Mo₃S₄Se₂ (space group Cm, No. 8)
functional: r2SCAN+D3(BJ)-ATM
remark: doubtful
electron effective mass: 0.59 m_e

Ta₂WN₃ (101̄0) (space group P6̄2m, No. 189), 17.9 Å thick layer
functional: DFT-PBE
density of states within about 0.2 eV of the Fermi level: 0.420 states/eV per atom

Na₄H₃F (space group Pm3̄m, No. 221)
functional: DFT-PBEsol
density: 1.780 g/cm³
mean distance to the nearest neighbour: 2.369 Å
lattice constant a: 4.738 Å
mean distance from F to its 6 nearest neighbours: 2.369 Å
mean distance from H to its 6 nearest neighbours: 2.369 Å

Ti₂GeSi₃ (100) (space group C2, No. 5), 8.5 Å thick layer
functional: DFT-PBE
density of states within about 0.2 eV of the Fermi level: 0.503 states/eV per atom

TiVO₄ (space group P1, No. 1), neutral vanadium-on-Ti antisite defect, 36-atom simulation cell
functional: DFT-PBEsol
mean outward shift of the defect site's first shell of neighbours: -0.030 Å
largest shift of a host atom: 0.094 Å

InAlO₃ (space group R32, No. 155)
functional: DFT-PBE
static dielectric constant: 13.9

SnSiO₄ (space group P4̄2₁m, No. 113), neutral Sn-on-Si antisite defect, 24 atoms per supercell, pure elements as reference
functional: DFT-PBEsol
formation energy: 3.65 eV

Bi₂InSbTe₆ (space group Pm, No. 6), 2D form, 1-layer
functional: r2SCAN+rVV10
calculated band gap: 0.48 eV

Sr2ZrTiO6 (space group Fm-3m)
functional: rigid-ion Morse (force field)
volume: 13.1 Å³/atom

Cu2Al5 (space group P-1), (010) surface, 17.0 Å film
functional: DFT (LDA)
work function: 4.36 eV

β-Ge₃N₄ (0001) (space group P6₃/m, No. 176), 6.2 Å thick layer
functional: DFT-r2SCAN
calculated smallest direct gap: 1.395 eV

SnGeNBr, sheet
functional: SCAN
ionization potential: 5.55 eV

TaC, (110) film, about 10 Å thick
functional: PW91
density of states within about 0.2 eV of the Fermi level: 0.375 states/eV per atom

Hf₂TiSiO₈ (space group Imm2, No. 44)
functional: r2SCAN+rVV10
remark: doubtful: it includes the strain energy of another functional's geometry
energy of mixing from TiSi3O8 and Hf3TiO8 in the Immm structure: 59.88 meV/atom

Ge₅SiN₈ (space group R3̄m, No. 166), Al on the Ge site (4-fold site), site fraction 1/10
functional: DFT-PBEsol
substitution energy: -0.81 eV

TiV3O8 (space group Immm), (010) surface, 9.7 Å film
functional: DFT-PBEsol
work function: 5.66 eV